Calculated properties

MnAuS2 (P2/c, no. 13) was studied in PBEsol, where its D(E) averaged from about 0.4 eV below to about 0.4 eV above EF equals 0.455 states/eV per atom, its spin polarisation in the vicinity of the Fermi level equals -54.03 % and its max. atomic spin moment ms equals 1.970 μ_B.
ZnRuY2C (P4/mmm, no. 123) was studied in r2SCAN, where its D(E) averaged from about 0.4 eV below to about 0.4 eV above EF equals 0.335 states/eV per atom.
Within SOGGA, V2Ru3Ir3 (R-3m) (2 + 2 superlattice) is found to have a D(E) averaged from about 0.4 eV below to about 0.4 eV above EF of 0.793 states/eV per atom.
Within LDA, Li2YAg (F-43m) is found to have a D(E) averaged from about 0.4 eV below to about 0.4 eV above EF of 0.952 states/eV per atom.